- model 3 of the SiO2/Si(001) interface, O atom (bonded to 2 Si at 1.61 to 1.62 Å with an angle of 155°; 4.1 Å from the defect's centre; 0.3 Å into the amorphous SiO2 from the interface) at a Si vacancy with added 3 H (charge 0; spin moment 1 μB; 3.3 Å into the Si from the interface) in a stack: PBEsol ΔSCF on HSE06 geometries (remark: atoms' shifts narrowly missed their lab check; one small model of the interface; the mean of any spin-split line) core-level O 1s binding-energy shift (relative to the mean line inside the amorphous SiO2 without the defect) -0.96 eV
- amorphous Ga-Zn oxide (Ga:Zn = 1:1), O atom (neighbours Ga at 1.88 Å (which has 3 O), Ga at 1.92 Å (5 O), Zn at 1.99 Å (4 O); 1.79 Å from the defect) at an O vacancy with one H 4.0 Å away (charge -1; as H on metal; the missing O was bonded to 2 Ga and 2 Zn; the metals nearest to the vacant site are Ga at 1.3 Å, Zn at 1.8 Å, Zn at 2.1 Å, Zn at 3.2 Å and Zn at 3.4 Å): LAK ΔSCF on r²SCAN geometries (remark: not checked against measurements; a learned potential made the glass; metals trap two of the electrons; without the cell's charged background, about 0.2 eV higher per unit of positive charge) core-level O 1s binding-energy shift (relative to its element's mean in the defect-free film) -1.23 eV